Simulation summary

According to r2SCAN+D4, La2GeCl2 (space group R-3m, rhombohedral) has a volumetric mass density of 4.49 g/cm^3 and a decomposition energy ΔEd (compound minus competing phases) of 13 meV/atom.

According to r2SCAN, PbPdF6 (space group R-3, rhombohedral) has a volume per atom of 15.4 Å³ per atom.

At the PBEsol level, Ba2BiO2(AsO4) (space group Cmc21, orthorhombic) shows a volumetric mass density of 5.88 g/cm^3.

At the r2SCAN, of the electrons alone, at long wavelengths level, Mo3O9·H2O (space group Cm) shows a linear birefringence of 0.316 and an index of refraction (n) of 2.246.

At the r2SCAN+rVV10 level, Li3Mg2Co3O8 (space group R-3m, rhombohedral) shows a volume per atom of 8.2 Å³ per atom.

According to r2SCAN, KBa4Mg2Al3Bi (space group P-6m2, hexagonal) has a volume per atom of 35.4 Å³ per atom.

At the r2SCAN+rVV10 level, Tl2In2Te3 (space group R-3m, rhombohedral) shows a volume per atom of 35.8 Å³ per atom.

At the r2SCAN+rVV10 level, sodium tetrafluoroborate (space group I41/a, tetragonal) shows a volumetric mass density of 2.93 g/cm^3 and an E_coh per atom of 5.02 eV per atom. In experiments on NaBF4 (phase not stated), the density is 2.47 g/cm³ (298 K, orthorhombic crystals).

According to HSE06, Ba2PbTeO6 (space group C2/m) has a calculated energy gap of 3.09 eV.

At the r2SCAN+rVV10 level, RaHfS3 (space group P63/mmc, hexagonal) shows a volume per atom of 25.8 Å³ per atom.

At the r2SCAN level, VMo2SiC (space group Cmcm, orthorhombic) shows an E_f of -0.37 eV per atom.

At the r2SCAN level, dicalcium silicate (space group Pna21, orthorhombic) shows a calculated energy gap of 5.09 eV.

According to r2SCAN+rVV10, averaged at 300 K, KLuCdPo3 (space group Cmcm, orthorhombic) has an avg. mh* of 0.33 m_e.

According to vdW-DF3-opt2, titanium(III) sulfide (space group R3m, rhombohedral) (remark: the magnetic order is undecided) has a net magnetic moment μ of 0.26 μ_B/atom.

At the r2SCAN level, Zr3Ta2C5 (space group R-3m, rhombohedral) shows a volume per atom of 12.2 Å³ per atom.

According to r2SCAN+D4, Bi2Si2Se3I2 (space group P-3m1, trigonal) has a volume per atom of 30.6 Å³ per atom.

At the PBE level, K2Au3Ge5 (space group Ibam, orthorhombic) shows a net magnetic moment μ of 0.00 μ_B/atom.

At the PBE level, MnFeAl2 (space group Fm-3m, cubic) shows a volume per atom of 12.4 Å³ per atom.

At the r2SCAN+rVV10, for the best-conducting or the mean polarisation level, Sr2NiCu3Ga2 (space group R3m, rhombohedral) (wavelength: 633, thickness: 10) (remark: above a zero of ε1 at 3.58 eV that is too damped to count) shows a lowest plasmon energy for the electric field along the most conductive direction or averaged over directions of 11.71 eV.

According to r2SCAN, sodium orthoniobate (space group P1, triclinic) has a high-frequency relative permittivity of 3.02, a min. optical phonon freq. of 80 cm⁻¹, an ω_max(Γ) with LO–TO splitting of 805 cm⁻¹ and an inverse effective dielectric constant (1/ε∞ − 1/ε_0) of 0.233.

At the r2SCAN, of the electrons alone, at long wavelengths level, BaHSI (space group R3m, rhombohedral) shows a linear birefringence of 0.054 and an index of refraction (n) of 1.814.

According to r2SCAN, V2ReSi6 (space group C222, orthorhombic) has a highest Γ-point phonon frequency without LO–TO splitting of 452 cm⁻¹, a min. optical phonon freq. of 176 cm⁻¹ and a root-mean-square vibrational frequency of 316 cm⁻¹.

According to DD-RSH-CAM with spin-orbit coupling, CsAu (space group Pm-3m) has a calculated DD-RSH-CAM minimum direct gap minus fundamental gap of 0.22 eV.

At the r2SCAN level, PtCu4Al2 (space group R-3m, rhombohedral) shows a volume per atom of 12.8 Å³ per atom.